r2SCAN+rVV10 run on Sc_Hf at the 180° domain wall on (010) in polar orthorhombic Hf0.5Zr0.5O2 (space group Pca2_1), wall: locally Pbca with tetragonal pattern reversed and polar layers in register, cation order: alternating planes along c, charge: -1, defect position: (0, 0, 0) in nonpolar parent cell, wall area per defect: 53 Å², wall motion: O crosses cation plane (remark: not checked against measurements; uncorrected for its images' field, which can attract the wall) finished: barrier for the wall to step through the defect (easier direction) = 0.802 eV, barrier for the wall to step through the defect (harder direction) = 0.811 eV, highest overall climb for the wall to pass the defect (easier direction) = 0.802 eV, highest overall climb for the wall to pass the defect (harder direction) = 0.811 eV
HSE06 on r2SCAN geometries run on amorphous Ga-Zn-O with Ga:Zn = 1:1, O atom (bonded to 4 Zn; 3.59 Å from the defect) at an O vacancy (charge 0; the missing O was bonded to 1 Ga and 2 Zn; nearest metals Ga at 1.4 Å, Zn at 1.6 Å, Zn at 2.2 Å, Ga at 3.1 Å and Ga at 3.5 Å) (remark: such values missed their lab check; a learned potential made the glass) finished: quadrupole coupling C_Q of ¹⁷O = -2.52 MHz
DFT-r2SCAN run on quartz (SiO2) (P3_221), Re_Si center (remark: this charge state isn't settled) finished: Bader charge of the Re atom (defect charge -3) = 1.41 e
HSE06 on r2SCAN geometries run on reduced-density amorphous InGaZnO4 (ρ = 5.24 g cm⁻³), O atom (bonded to 1 In and 2 Zn at 1.89 to 2.07 Å), defect-free, melt-quenched sample 4 (remark: such values missed their lab check; a learned potential made the glass) finished: quadrupole coupling C_Q of ¹⁷O = 6.23 MHz